DFT results

At the r2SCAN level, Pt [Fm-3m] shows a root mean square Fermi speed of 0.48 ×10⁶ m/s, a coupling weighted logarithmic mean phonon energy of 9.6 meV, a coupling weighted root mean square phonon energy of 12 meV, a lambda times mean square phonon energy of 82 meV², a phonon energy below which half of lambda lies of 11 meV and a highest phonon energy of 24 meV.